First-principles data

| Compound | Space group | Case | Theory | Remark | Result |
|---|---|---|---|---|---|
| tetragonal tungsten silicide (100) surface | I4/mmm | C11b crystal cleaved along a stepped path, 16.1 Å slab model with a 3.21 Å × 15.60 Å periodic cell, Si atom 1.49 Å deeper than the outermost atom | r2SCAN | - | Bader charge -0.05 e; shortest Si-Si distance 2.548 Å |
| cubic zirconium monocarbide (110) surface | Fm$\bar{3}$m | 16.7 Å slab with stepped termination, surface cell a = 4.71 Å, b = 6.66 Å, outermost Zr site | r2SCAN | - | Bader charge 1.86 e; shortest Zr-C distance 2.152 Å |
| cubic titanium monocarbide (111) surface | Fm$\bar{3}$m | 17.5 Å slab, with a stepped cut in a cell of 6.12 × 6.12 Å at 60°, for the Ti atom 1.28 Å below the outermost atom | r2SCAN | r2SCAN probably overstates the clean faces' magnetism | Bader charge 1.58 e; shortest Ti-C distance 2.015 Å; atomic magnetic moment 0.06 μB |
| RuAl | Pm-3m | (100) surface, 17.9 Å slab, cut between atomic planes 1.49 Å apart, with Ru outermost on one side and Al on the other, reconstructed in a cell of 4.22 × 4.22 Å, on the side cut with Ru outermost, for the outermost Ru atom | r2SCAN | r2SCAN probably overstates the clean faces' magnetism | Bader charge -0.98 e; shortest Ru-Al distance 2.459 Å; atomic magnetic moment 0.89 μB |
| ZnS | F-43m | (111) surface, 18.7 Å slab, with a stepped cut in a cell of 7.63 × 7.63 Å at 60°, on one of the slab's two faces, for the S atom 0.74 Å below the outermost atom | r2SCAN | may depend on the slab's thickness | Bader charge -0.89 e; shortest S-Zn distance 2.265 Å |
| C | Fd-3m | (111) surface, 18.5 Å slab, cut between atomic planes 1.54 Å apart, reconstructed in a cell of 2.52 × 4.36 Å, for the C atom 0.71 Å below the outermost atom | r2SCAN | - | Bader charge 0.02 e; shortest C-C distance 1.552 Å; atomic magnetic moment 0.01 μB |
| cubic magnesia (211) surface | Fm$\bar{3}$m | 15.4 Å slab cut with a step profile, in-plane cell lengths 5.93 and 7.27 Å, Mg lying 1.35 Å inward of the outermost atom | r2SCAN | - | Bader charge 1.68 e; shortest Mg-O distance 1.992 Å |
| BaF2 | Fm-3m | (110) surface, fluorite-type structure, 15.3 Å slab, with a stepped cut in a cell of 4.38 × 12.39 Å, for the Ba atom 0.08 Å below the outermost atom | r2SCAN | - | Bader charge 1.71 e; shortest Ba-F distance 2.543 Å |
| hexagonal aluminium nitride (01$\bar{1}$2) surface | P6$_3$mc | structure: wurtzite, slab: 18.3 Å, cut: stepped, surface cell: 6.21 × 7.96 Å, cell angle: 67°, site: N on one of the two faces, depth below the outermost atom: 1.57 Å | r2SCAN | may depend on the slab's thickness | Bader charge -2.35 e; shortest N-Al distance 1.765 Å |
| rhombohedral germanium monotelluride (11$\bar{2}$0) surface | R3m | polar rhombohedral structure, 16.8 Å slab, with a stepped cut in a cell of 6.08 × 8.81 Å at 94°, for the Ge atom 0.27 Å below the outermost atom | r2SCAN | - | Bader charge 0.39 e; shortest Ge-Te distance 2.72 Å |
| tetragonal moly disilicide (100) surface | I4/mmm | C11b structure, 16.0 Å slab, with a stepped cut in a cell of 3.20 × 15.63 Å, for the outermost Mo atom | r2SCAN | - | Bader charge 0.10 e; shortest Mo-Si distance 2.507 Å |
| NaCl | Fm-3m | (211) surface, 16.0 Å slab, with a stepped cut in a cell of 7.92 × 9.69 Å, for the Cl atom 1.82 Å below the outermost atom | r2SCAN | - | Bader charge -0.87 e; shortest Cl-Na distance 2.681 Å |